We ran transition-state theory on ωB97M-V//r2SCAN+rVV10 on (diethylamino)trimethylsilane adsorbed on amorphous Al2O3 with 7.2 OH per 100 Å² of surface (1.11 nm² surface unit cell) (remark: not checked against measurements; one patch of a glass that a learned potential made; the slab has a lower form) and found that its Arrhenius activation energy of molecular desorption at 250 °C is 1.02 eV, its log10[k_des,mol (s⁻¹)] at 150 °C is 6.8, its log10[k_des,mol (s⁻¹)] at 250 °C is 9.1, its log10[k_des,mol (s⁻¹)] at 350 °C is 10.7 and its log10[k_des,mol (s⁻¹)] at 450 °C is 11.8.
When bis(cyclopentadienyl)ruthenium adsorbed on a full inhibitor layer of (dimethylamino)trimethylsilane (bound by SiMe3(NMe2) + H* → SiC3H9* + C2H7N; 0.7 per nm²) on model SiOCH: methylated a-SiO2, 2.8 Si-CH3 nm⁻², 1.4 OH nm⁻² (1.45 nm² surface unit cell) is calculated with transition-state theory on ωB97M-V//r2SCAN+rVV10 (remark: not checked against measurements; one patch of a glass that a learned potential made; the slab may have a lower form; with estimated vibrations), the Arrhenius activation energy of molecular desorption at 250 °C is 0.58 eV, the log10[k_des,mol (s⁻¹)] at 150 °C is 9.4, the log10[k_des,mol (s⁻¹)] at 250 °C is 10.8 and the log10[k_des,mol (s⁻¹)] at 350 °C is 11.6.
When tetraisopropoxohafnium adsorbed on a full inhibitor layer of aniline (bound by aniline → C6H6N* + ½ H2; 2.0 per nm²) on bare W(110) (1.48 nm² cell) is calculated with transition-state theory on optB88-vdW//r2SCAN+rVV10 (remark: not checked against measurements; with estimated vibrations), the Arrhenius activation energy of molecular desorption at 250 °C is 2.13 eV, the log10[k_des,mol (s⁻¹)] at 150 °C is -2.1, the log10[k_des,mol (s⁻¹)] at 250 °C is 2.8 and the log10[k_des,mol (s⁻¹)] at 350 °C is 6.0.
When MoCl5 adsorbed on a full inhibitor layer of 3-hexyne (bound by hexyne + H* → C6H11*; 2.5 per nm²), less one molecule per cell, on amorphous HfO2 with 6.7 OH per 100 Å² of surface (1.19 nm² surface unit cell) is calculated with transition-state theory on HSE06-D3(BJ)//r2SCAN+rVV10 (remark: not checked against measurements; one patch of a glass that a learned potential made; with estimated vibrations), the Arrhenius activation energy of molecular desorption at 400 °C is 2.11 eV, the log10[k_des,mol (s⁻¹)] at 250 °C is -1.6, the log10[k_des,mol (s⁻¹)] at 400 °C is 2.9 and the log10[k_des,mol (s⁻¹)] at 550 °C is 5.8.
When H2 adsorbed on TiN(111), with a full layer of O in the places of the next N, and H on one O in three, carrying the product of Mo(CO)6 → Mo(CO)5* + CO (0.93 nm² surface unit cell) is calculated with transition-state theory on r2SCAN+rVV10 (remark: not checked against measurements; the precursor's own reaction is doubtful), the Arrhenius activation energy of molecular desorption at 250 °C is 0.02 eV, the log10(ν_des / s⁻¹) for desorption of the intact molecule at 250 °C is 13.2, the log10[k_des,mol (s⁻¹)] at 250 °C is 13.0, the log10[k_des,mol (s⁻¹)] at 350 °C is 13.0 and the log10[k_des,mol (s⁻¹)] at 450 °C is 13.0.
When MoO2Cl2 adsorbed on a full inhibitor layer of ethanol (bound by EtOH → C2H5O* + ½ H2; 5.9 per nm²) on bare Mo(110) (1.54 nm² cell) is calculated with transition-state theory on rev-vdW-DF2//r2SCAN+rVV10 (remark: not checked against measurements; it binds more strongly between the inhibitors; the adsorbed precursor is ionized, so this holds only at about one per cell; with estimated vibrations), the Arrhenius activation energy of molecular desorption at 400 °C is 0.90 eV, the log10[k_des,mol (s⁻¹)] at 250 °C is 7.8, the log10[k_des,mol (s⁻¹)] at 400 °C is 9.7 and the log10[k_des,mol (s⁻¹)] at 550 °C is 10.9.
We ran transition-state theory on HSE06-D3(BJ)//r2SCAN+rVV10 on tricarbonyl(trimethylenemethane)ruthenium adsorbed on a full inhibitor layer of bis(dimethylamino)dimethylsilane (bound by SiMe2(NMe2)2 + H* → SiC4H12N* + C2H7N; 2.0 per nm²) on amorphous TiO2 with 4.1 OH per 100 Å² of surface (1.46 nm² surface unit cell) (remark: not checked against measurements; one patch of a glass that a learned potential made; with estimated vibrations) and found that its Arrhenius activation energy of molecular desorption at 250 °C is 0.56 eV, its log10[k_des,mol (s⁻¹)] at 150 °C is 10.9, its log10[k_des,mol (s⁻¹)] at 250 °C is 12.2 and its log10[k_des,mol (s⁻¹)] at 350 °C is 13.0.
When bis(2,4-dimethylpentadienyl)ruthenium adsorbed on a full inhibitor layer of acetylacetone (enol) (bound by Hacac → C5H7O2* + ½ H2; 2.5 per nm²), less one molecule per cell, on clean Ru(0001) (1.57 nm² surface unit cell) is calculated with transition-state theory on optB88-vdW//r2SCAN+rVV10 (remark: not checked against measurements; with estimated vibrations), the Arrhenius activation energy of molecular desorption at 250 °C is 1.09 eV, the log10[k_des,mol (s⁻¹)] at 150 °C is 5.9, the log10[k_des,mol (s⁻¹)] at 250 °C is 8.4 and the log10[k_des,mol (s⁻¹)] at 350 °C is 10.1.
When HfCl4 adsorbed on a full inhibitor layer of trimethoxy(propyl)silane (bound by Si(nPr)(OMe)3 + H* → SiC5H13O2* + CH4O; 2.3 per nm²), less one molecule per cell, on hydroxylated monoclinic ZrO2(-111), with 4.5 bridging OH per nm² (1.33 nm² cell) is calculated with transition-state theory on r2SCAN+rVV10 (remark: not checked against measurements; with estimated vibrations), the Arrhenius activation energy of molecular desorption at 250 °C is 3.09 eV, the log10(ν_des / s⁻¹) for desorption of the intact molecule at 250 °C is 17.3, the log10[k_des,mol (s⁻¹)] at 150 °C is -19.6, the log10[k_des,mol (s⁻¹)] at 250 °C is -12.5 and the log10[k_des,mol (s⁻¹)] at 350 °C is -7.7.
When PH3 adsorbed on amorphous Si3N4 with 4.3 NH2 and 4.3 NH per nm² (1.16 nm² cell) is calculated with transition-state theory on r2SCAN+rVV10 (remark: not checked against measurements; one patch of a glass that a learned potential made; the slab has a lower form), the Arrhenius activation energy of molecular desorption at 250 °C is 0.22 eV, the log10(ν_des / s⁻¹) for desorption of the intact molecule at 250 °C is 14.9, the log10[k_des,mol (s⁻¹)] at 150 °C is 12.2, the log10[k_des,mol (s⁻¹)] at 250 °C is 12.8 and the log10[k_des,mol (s⁻¹)] at 350 °C is 13.1.
When bis(ethylcyclopentadienyl)ruthenium adsorbed on a full inhibitor layer of (dimethylamino)trimethylsilane (bound by SiMe3(NMe2) + H* → SiC3H9* + C2H7N; 3.9 per nm²) on amorphous Ta2O5 with 4.7 OH per 100 Å² of surface (1.27 nm² surface unit cell) is calculated with transition-state theory on ωB97M-V//r2SCAN+rVV10 (remark: not checked against measurements; crowded by its periodic images; one patch of a glass that a learned potential made; the slab has a lower form; with estimated vibrations), the Arrhenius activation energy of molecular desorption at 250 °C is 0.80 eV, the log10[k_des,mol (s⁻¹)] at 150 °C is 8.6, the log10[k_des,mol (s⁻¹)] at 250 °C is 10.5 and the log10[k_des,mol (s⁻¹)] at 350 °C is 11.7.
When bis(2,4-dimethylpentadienyl)ruthenium adsorbed on AlN(0001), with NH2 on three in four of the top Al atoms and NH3 on the rest (1.00 nm² cell) is calculated with transition-state theory on HSE06-D3(BJ)//r2SCAN+rVV10 (remark: not checked against measurements; the polar slab has an unscreened field), the Arrhenius activation energy of molecular desorption at 250 °C is 0.62 eV, the log10[k_des,mol (s⁻¹)] at 150 °C is 10.0, the log10[k_des,mol (s⁻¹)] at 250 °C is 11.4, the log10[k_des,mol (s⁻¹)] at 350 °C is 12.3 and the log10[k_des,mol (s⁻¹)] at 450 °C is 13.0.